formula & space group & system & functional & remark & result \\
\hline
Ru on the Ni site at the (111) twin boundary in MnP-type NiSi & - & 2.63 solute atoms per nm² & r²SCAN + Landauer transport & this method missed its lab check on pure metals' clean boundaries; may not be converged & ΔRA relative to the clean boundary -0.010 fΩ m²; Sharvin-corrected specific resistance 1.54 fΩ m²; average probability of electron reflection 48.6 %; Landauer conductance per unit area 0.3146 ×10¹⁵ S/m² \\
cubic Y$_2$O$_3$ & Ia$\bar{3}$ & vanadium at the Y position, in its lowest form at each charge & r2SCAN meta-GGA & the supercell may bias an open shell's anisotropy; not checked against measurements & lowest eigenvalue of the elastic dipole tensor in charge state -1, with the Fermi level at the VBM (positive for lattice expansion) -6.0 eV; middle principal elastic dipole moment at charge -1, Fermi level at VBM (sign convention: positive expands the crystal) -6.0 eV; P$_1$ in the -1 charge state for E$_F$ = E$_v$ (elastic dipole principal values ordered P$_1$ ≥ P$_2$ ≥ P$_3$, positive for dilatation of the crystal) -3.0 eV \\
zincite (ZnO) & - & $\mathrm{Na_{i}}$, charge +1, no free-carrier scattering, 1e20 defects/cm³, 300 K, relaxation-time approximation & r²SCAN + T-matrix and Boltzmann transport & this method missed its lab check on dopants that give free carriers; the defect's scattering is probably a little low & frequency below which phonons contribute 50% of κ$_L$ 1.8 THz; phonon mean free path at 50% cumulative thermal conductivity 140 nm \\
OH-terminated α-cristobalite SiO$_2$(101) with 4.9 OH nm⁻² as single silanols & - & reaction O-SiI3* + NH3 → O-SiI2(NH2)* + HI (co-reactant's ligand exchange; following O-H* + SiI4 → O-SiI3* + HI; the grafted Si is bonded to one O of the surface), 1.63 nm² cell & r²SCAN+rVV10 & - & theoretical thin-slab band gap including surface states before the reaction 4.09 eV; theoretical band gap of the thin slab after the reaction step (surface states included, any gas-phase product removed) 4.89 eV \\
V_O+H near the interface of the Al-doped HfO$_2$/SiO$_2$ stack on Si(001) & - & 0.5 Å into the amorphous SiO2 from interface 2, the first interface of SiO2 with HfO2 & r2SCAN meta-GGA & one site in one model; one charge is only metastable; the passivant doesn't stay bonded at the defect; the same calculation in HSE06 missed its lab check & defect level (0/-1) above E$_V$ of silicon -0.75 eV \\
bare monoclinic ZrO2(-111) & - & ligand transfer O* + SiF4 → O-SiF3* + F*, which hands F to a top Zr atom (originally bonded to 6 O), 1.33 nm² cell & r²SCAN+rVV10 & not checked against measurements; the ligand ends on another atom & reaction energy relative to the separated reactants, at the most favorable site found -2.20 eV \\
bilayer of BiTeCl (Te-Bi-Cl from the bottom) sliding from AbC AbC to AbC BcA stacking & - & sites lettered from the bottom, anions in capitals & HSE06-D3(BJ) on r²SCAN+rVV10 geometries & not checked against measurements & change in the vacuum-to-vacuum electric potential difference, top minus bottom 63.3 mV; switchable out-of-plane polarization P_2D (half the absolute change in dipole per area) 0.280 pC/m \\
Nb2N & P-31m & dissolved Ir, rich limits set by the pure elements or spontaneous vacancies, ignoring other compounds & optB86b-vdW on r²SCAN geometries & the same calculation in r2SCAN missed its lab check & equilibrium activation energy Q for diffusion via Nb vacancies in the Nb-rich limit, measured from its lowest-energy site 5.46 eV; equilibrium activation energy Q for diffusion via Nb vacancies in the N-rich limit, measured from its lowest-energy site 3.88 eV \\
amorphous In-Ga-Zn oxide (In:Ga:Zn = 2:1:3) & - & O atom (bonded to 2 In, 1 Ga and 1 Zn; to 1 In, 1 Ga and 1 Zn without the defect; 3.89 Å from the defect) at interstitial H (charge -1; as H on metal; nearest metals Ga at 1.6 Å, Zn at 1.9 Å, Zn at 3.1 Å, In at 3.2 Å and In at 3.3 Å) & r2SCAN meta-GGA & such values missed their lab check; a learned potential made the glass; usually not the lowest form at this charge; includes a lasting rearrangement of the glass & NQCC C_Q for ¹⁷O 3.30 MHz; quadrupole asymmetry parameter η 0.48 \\
amorphous In-Ga-Zn oxide (In:Ga:Zn = 1:1:2) & - & O atom (bonded to 1 In, 1 Ga and 1 Zn; to 1 In, 1 Ga and 2 Zn without the defect; 2.44 Å from the defect) at an O vacancy holding one H (charge +1; as H on metal; the missing O was bonded to 1 In and 2 Zn; nearest metals Zn at 1.9 Å, Zn at 1.9 Å, In at 2.8 Å, Ga at 3.2 Å and Ga at 3.4 Å) & r2SCAN meta-GGA & not checked against measurements; a learned potential made the glass; without the cell's charged background, about 0.2 eV higher per unit of positive charge; with the core hole its sign may differ & initial-state O 1s core-level shift (CLS) from the mean O binding energy in the defect-free film -0.21 eV; initial-state ΔBE(O 1s) vs. the same atom without the defect 0.27 eV \\
the reaction Nb(CH3)3Cl2* → Nb(CH3)3Cl* + Cl* on Si-terminated NbSi2(10-12) precovered with 3.3 N(CH3)2 per nm² & - & 1.53 nm² cell & harmonic transition-state theory on optB88-vdW//rev-vdW-DF2 & the same calculation in rev-vdW-DF2 missed its lab check on clean surfaces' barriers; the layer rearranges into a higher form than its reference, and a lower one may exist; the surface itself rearranges; the search may have missed a lower arrangement of the layer; may be too fast, as any rise to the separated fragments isn't counted & log10 of the forward rate constant in s⁻¹ at 200 °C 13.0; log10 of the forward rate constant in s⁻¹ at 300 °C 13.1; log10 of the forward rate constant in s⁻¹ at 400 °C 13.1 \\
amorphous InGaZnO_x (In/Ga/Zn molar ratio 3/2/1) & - & In atom (neighbours O at 2.04, 2.10, 2.10, 2.12, 2.37 and 2.50 Å; nearest metal Zn at 3.05 Å; 2.33 Å from the defect) at interstitial H (charge +1; as a hydroxyl; nearest metals In at 2.3 Å, In at 2.5 Å, In at 2.6 Å, Zn at 2.7 Å and In at 2.8 Å) & r2SCAN meta-GGA & such values missed their lab check, which had only other elements; a learned potential made the glass & ¹¹⁵In quadrupolar coupling constant C_Q -230 MHz; quadrupole asymmetry parameter η 0.89 \\
the aqueous cleavage of the Si-N bond of Si(NH2)F2-N(SiH3)2 (a cluster model of silicon nitride) by OH⁻ with N(CH3)4⁺ & - & 3 further explicit waters, etchant at 1 mol/L, its parts already together, associative path & ωB97M-V/SMD//B3LYP-D4 & this method missed its lab check; the change with temperature is unreliable; ωB97M-V's Si-N barriers are far below those from measured etch rates & ΔG‡ at 80 °C (maximum rise in G from the reactants or any prior minimum) 65.3 kJ/mol; log10(k$_{Eyring}$/s⁻¹) per bond at 80 °C with 1 mol/L pre-associated etchant 3.2 \\
aqueous oxidation of the Si-Si bond of SiH-Si at a corner of a ten-atom cage cut from silicon and capped with H, as on a (111) face (a cluster model of silicon) by peracetic acid with HF & - & 3 further explicit waters, etchant at 1 mol/L, its parts already together, multistep oxidation & LC-ωPBE-D3(BJ)/SMD//B3LYP-D4 & this method missed its lab check; in ωB97M-V/SMD it lies below a neighboring minimum, so is no barrier from that side & free energy of TS1 (Si–O formation with H transfer) relative to the isolated reactants at 25 °C 112.5 kJ/mol \\
NH$_3$(ad) → NH$_2$(ad) + H(ad) on EtCp/Mo(110) (EtCp precoverage 2.3 × 10¹⁴ cm⁻²) & - & 1.75 nm² cell & RPBE//rev-vdW-DF2 & - & reverse activation barrier from the separately adsorbed products 1.24 eV \\
wurtzite GaN alloyed with Zn and Sn at 16.7% and 16.7% of the cation sites, respectively & - & stress-free, one quasi-random Ga32Zn8Sn8N48 cell, uniform polarization reversal through the layered hexagonal structure & DFT-LDA & the same calculation in r2SCAN+rVV10 missed its lab check; real films switch at far lower fields & intrinsic E$_c$ from the steepest slope of the path (forward) 32.7 MV/cm; ideal coercive field from the steepest point of the switching energy profile, backward 32.3 MV/cm \\